Computed values

Within DFT-r2SCAN, K4CdGa12Sb6P4 in I-43m is found to have a net spin moment of 0.0 μB per atom.